Computed values

PBEsol gives chalcopyrite InAgSe2 (I-42d) a lattice parameter a of 6.064 angstrom, a lattice parameter c of 11.88 angstrom, a crystallographic density Dx of 5.785 g/cm3 and an average distance from each atom to its closest neighbor of 2.608 angstrom. When it is measured, a = 6.102, c = 11.69 Å (chalcopyrite, 298 K) and the density is 5.82 g/cm³ (chalcopyrite, 298 K).